{"compound": "LuZrInAl", "space_group": "P4mm, No. 99", "method": "r2SCAN+SOC", "average volume per atom [Å3/atom]": 22}
{"compound": "MgCuMo₂O₈", "space_group": "P2, No. 3", "method": "r²SCAN", "calculated density [g/cm3]": 5.215, "nearest-neighbor distance averaged over all atoms [angstrom]": 1.854, "lattice parameter a [angstrom]": 4.660, "b-axis lattice constant [angstrom]": 5.746, "lattice parameter c [angstrom]": 4.850, "β (conventional cell) [deg]": 90.98}